Simulation summary

- intermetallic Pt6AuBi in #225: HISS (remark: without LO-TO splitting) highest phonon wavenumber at q = 0 (without LO–TO splitting) 174 cm⁻¹